Computed values

When Si on Al's site in ZnAl2O4 spinel [Fd-3m] is calculated with the study of a defect (r2SCAN, against HSE06's band edges), the defect formation energy E_f (E_F at midgap, most favorable chemical potentials) is 0.18 eV.